elementary step Al(CH3)F2* → Al(CH3)F* + F* on D0₂₃-type ZrAl3(110) with Al termination
functional: harmonic transition-state theory on optB88-vdW//rev-vdW-DF2
remark: the same calculation in rev-vdW-DF2 missed its lab check on barriers
log10 of the forward rate coefficient in s⁻¹ at 200 °C: 8.5
log10 of the forward rate coefficient in s⁻¹ at 300 °C: 9.4
log10 of the forward rate coefficient in s⁻¹ at 400 °C: 10.0
base-10 logarithm of the per-site reverse rate constant in s⁻¹ at 300 °C and unit coverages: 11.1
log10 of the reactive sticking coefficient at 300 °C: 0.0

reaction Zr(CH3O)(MeCp)2(CH3)* → Zr(CH3O)(MeCp)2(CH2)* + H* on Si-terminated ZrSi2(021) (axes c < a < b)
functional: harmonic transition-state theory on r2SCAN+rVV10//rev-vdW-DF2
remark: the same calculation in rev-vdW-DF2 missed its lab check on barriers
log10 of the forward rate coefficient in s⁻¹ at 200 °C: 5.4
log10 of the forward rate coefficient in s⁻¹ at 300 °C: 6.8
log10 of the forward rate coefficient in s⁻¹ at 400 °C: 7.7
base-10 logarithm of the per-site reverse rate constant in s⁻¹ at 300 °C and unit coverages: -1.5
log10 of the reactive sticking coefficient at 300 °C: 0.0